HfO4Zr [Pc], H interstitial adjacent to a W dopant on a Hf site, polar orthorhombic phase, Hf and Zr in alternate (001) planes, charge +1, C1 symmetry, local vibrational mode: the 2nd highest of 3, a bend or wag of H across its bond to O by r²SCAN → fraction of the mode's kinetic energy localized on the defect's H atom 0.94, normalized kinetic energy distribution (KED) weight in the mode for a neighboring O atom 0.97 Å away from the defect's H 0.03
A-type La2O3, vacancy on the O sublattice adjacent to an Al dopant on a La site, charge +2, at a 6-fold site of O, 4-fold site of O and a 4-fold site of O, C1 symmetry, local vibrational mode: the 4th highest of 4 by r²SCAN → normalized kinetic energy distribution (KED) weight in the mode for a neighboring O atom 1.82 Å away from the defect's Al 0.37, fraction of the mode's kinetic energy localized on the defect's Al atom 0.26, proportion of the vibrational mode's kinetic energy carried by an O neighbour 1.81 Å away from the Al of the defect (greater share of 2 such neighbours) 0.08, fraction of the mode's kinetic energy on an O atom 1.81 Å from the defect's Al (smaller fraction of 2 such atoms) 0.08, normalized kinetic energy distribution (KED) weight in the mode for a neighboring O atom 1.80 Å away from the defect's Al 0.04, angle between the c axis and the displacement of the defect Al atom 37 °
2H-Se2W, Ta dopant on a W site adjacent to a N dopant on a Se site, 2H polytype, at the measured lattice, charge 0, Cs symmetry, local vibrational mode: the 4th highest of 4, mostly of atoms other than the defect's N, in a phonon gap by r²SCAN → squared amplitude of the normalized mass-weighted eigenvector on a Ta atom 2.01 Å from the defect N 0.23, squared amplitude of the normalised mass-weighted eigenvector on a W atom 1.99 Å from the defect N, larger of 2 such values 0.20, kinetic energy fraction of the mode localized on the smaller contributor of the 2 W neighbors at 1.99 Å from the defect N 0.19
ferroelectric orthorhombic HfO2, Y dopant on a Hf site adjacent to a C dopant on an O site, charge 0, at a 4-fold site of O, C1 symmetry, local vibrational mode: the only one, mainly a stretch of O-C by r²SCAN → fraction of the mode's kinetic energy localized on the defect's C atom 0.61, normalized kinetic energy distribution (KED) weight in the mode for a neighboring O atom 1.46 Å away from the defect's C 0.36
GaN, F interstitial adjacent to a Ca dopant on a Ga site, charge -1, C1 symmetry, local vibrational mode: the 2nd highest of 9, mostly of atoms other than the defect's F by r²SCAN (remark: may lie within the host's longitudinal optical band) → normalized kinetic energy distribution (KED) weight in the mode for a neighboring N atom 2.33 Å away from the defect's F 0.78, fraction of the mode's kinetic energy localized on the defect's F atom 0.06
cubic O3Y2 [Ia-3], Si dopant on an Y site adjacent to a N dopant on an O site, charge -2, C1 symmetry, local vibrational mode: the 2nd highest of 3, mainly a stretch of O-Si by r²SCAN → normalized kinetic energy distribution (KED) weight in the mode for a neighboring O atom 1.73 Å away from the defect's Si 0.58, fraction of the mode's kinetic energy localized on the defect's Si atom 0.28, tilt of the defect Si atom's oscillation direction away from ⟨100⟩ 18 °
4H-CSi [P63mc], Mg dopant on a Si site adjacent to a Ga dopant on a Si site, 4H polytype, charge 0, Cs symmetry, local vibrational mode: the 2nd highest of 3, mostly of atoms other than the defect's Mg, in a phonon gap by r²SCAN → squared amplitude of the normalized mass-weighted eigenvector on a C atom 2.12 Å from the defect Mg 0.39, squared amplitude of the normalized mass-weighted eigenvector on a C atom 2.15 Å from the defect Mg 0.22, fraction of the mode's kinetic energy localized on the defect's Mg atom 0.03
Ge, Si on a lattice site adjacent to Si on a lattice site, at the measured lattice, charge 0, D3d symmetry, local vibrational mode: the 3rd highest of 3, shared by the defect's Si and Si, 2-fold degenerate by r²SCAN → 3rd highest kinetic energy distribution (KED) fraction among the 4 germanium atoms 2.42 Å from the defect's silicon 0.04, fraction of the mode's kinetic energy on a Ge atom 2.42 Å from the defect's Si atom (4th largest fraction among 4 such atoms) 0.04
zinc-blende GeSi [F-43m], O interstitial adjacent to a P dopant on a Ge site, an ordered alloy, charge -1, C2v symmetry, local vibrational mode: the 5th highest of 8, mostly of atoms other than the defect's O and P by r²SCAN → squared amplitude of the normalised mass-weighted eigenvector on a Si atom 1.72 Å from the defect O, larger of 2 such values 0.20, kinetic energy fraction of the mode localized on the smaller contributor of the 2 Si neighbors at 1.72 Å from the defect O 0.20, squared amplitude of the normalised mass-weighted eigenvector on a Si atom 2.28 Å from the defect P, larger of 2 such values 0.06, kinetic energy fraction of the mode localized on the smaller contributor of the 2 Si neighbors at 2.28 Å from the defect P 0.06
2H-S2W [P63/mmc], H interstitial adjacent to a Mo dopant on a W site, 2H polytype, at the measured lattice, charge -1, Cs symmetry, local vibrational mode: the highest of 4, mainly a stretch of S-H by r²SCAN → fraction of the mode's kinetic energy localized on the defect's H atom 0.98, normalized kinetic energy distribution (KED) weight in the mode for a neighboring S atom 1.45 Å away from the defect's H 0.02, angle between the c axis and the displacement of the defect H atom 52 °
beta-Ga2O3 [C2/m], Fe dopant on a Ga site adjacent to a Be dopant on a Ga site, charge 0, at a 6-fold site of Ga and a 4-fold site of Ga, C1 symmetry, local vibrational mode: the 2nd highest of 2 by r²SCAN (remark: may lie within the host's longitudinal optical band) → fraction of the mode's kinetic energy localized on the defect's Be atom 0.50, proportion of the vibrational mode's kinetic energy carried by an O neighbour 1.58 Å away from the Be of the defect (greater share of 2 such neighbours) 0.08, fraction of the mode's kinetic energy on an O atom 1.58 Å from the defect's Be (smaller fraction of 2 such atoms) 0.07, normalized kinetic energy distribution (KED) weight in the mode for a neighboring O atom 1.63 Å away from the defect's Be 0.07
MgO [Fm-3m], B on Mg's site next to Ga on Mg's site, charge +2, Cs symmetry, local vibrational mode: the highest of 4 by r²SCAN → fraction of the mode's kinetic energy localized on the defect's B atom 0.74, proportion of the vibrational mode's kinetic energy carried by an O neighbour 1.41 Å away from the B of the defect (greater share of 2 such neighbours) 0.11, fraction of the mode's kinetic energy on an O atom 1.41 Å from the defect's B (smaller fraction of 2 such atoms) 0.11, tilt of the defect B atom's oscillation direction away from ⟨110⟩ 0 °
C-type O3Sc2, H interstitial, charge -1, C3 symmetry, local vibrational mode: the highest of 2, 2-fold degenerate by r²SCAN → fraction of the mode's kinetic energy localized on the defect's H atom 0.97
SeZn, N dopant on a Se site adjacent to a Cl dopant on a Se site, charge 0, Cs symmetry, local vibrational mode: the 3rd highest of 4, mainly a stretch of Zn-N by r²SCAN → fraction of the mode's kinetic energy localized on the defect's N atom 0.91, squared amplitude of the normalized mass-weighted eigenvector on a Zn atom 1.99 Å from the defect N 0.06, tilt of the defect N atom's oscillation direction away from ⟨111⟩ 8 °
molybdenite (MoS2) [P63/mmc], Re dopant on a Mo site adjacent to a C dopant on a S site, 2H polytype, at the measured lattice, charge 0, Cs symmetry, local vibrational mode: the highest of 3 by r²SCAN → fraction of the mode's kinetic energy localized on the defect's C atom 0.94, angle between the c axis and the displacement of the defect C atom 53 °
bixbyite In2O3, O self-interstitial adjacent to a Si dopant on an In site, charge +1, C1 symmetry, local vibrational mode: the 4th highest of 5 found about its light atoms by r²SCAN → normalized kinetic energy distribution (KED) weight in the mode for a neighboring O atom 1.76 Å away from the defect's Si 0.38, fraction of the mode's kinetic energy localized on the defect's Si atom 0.18, fraction of the mode's kinetic energy localized on the defect's O atom 0.12, fractional contribution to the kinetic energy of the mode from one oxygen atom located 1.47 Å from the defect oxygen 0.10, normalized kinetic energy distribution (KED) weight in the mode for a neighboring O atom 1.72 Å away from the defect's Si 0.04, normalized kinetic energy distribution (KED) weight in the mode for a neighboring O atom 1.93 Å away from the defect's Si 0.04
InP, P-on-In antisite adjacent to a P-on-In antisite, charge 0, C1 symmetry, local vibrational mode: the 11th highest of 15 found about its light atoms, in a phonon gap by r²SCAN (remark: further local modes may be missing) → fractional contribution to the mode kinetic energy from one P neighbor 2.19 Å from the defect's P 0.47, kinetic-energy weight of the mode on the defect P less distant from its closest P 0.22, fraction of the mode's kinetic energy on a nearby In atom 0.08, fractional contribution to the mode kinetic energy from one P neighbor 2.29 Å from the defect's P 0.06, fractional contribution to the mode kinetic energy from one P neighbor 2.22 Å from the defect's P 0.05, tilt of the vibration direction away from a ⟨111⟩ axis for the defect P with the shorter separation from its nearest P 19 °